Simulation summary

Crystal & Space group & Case & Method & Remark & Result \\
\hline
ZnInGaO4 & R3m & K on Zn's site & DFT-HSE06 & - & nearest-neighbour K–O distance, charge state +1 2.33 angstrom; Δr(K) from the lattice site, q = +1 1.05 angstrom; nearest-neighbour K–O distance, charge state 0 2.29 angstrom; Δr(K) from the lattice site, q = 0 0.11 angstrom; nearest-neighbour K–O distance, charge state -1 2.29 angstrom; Δr(K) from the lattice site, q = -1 0.09 angstrom \\
gas-phase reaction Al(C2H5)2I → AlH(C2H5)I + C2H4 & - & - & PBE0-D3(BJ) & the same calculation in ωB97M-V missed its lab check on main-group barriers; the saddle lies below the separated products & one-step enthalpy of activation, 298 K 130.9 kJ/mol; transition-state entropy relative to reactants at 298 K and 1 bar, one step -11 J/(mol K) \\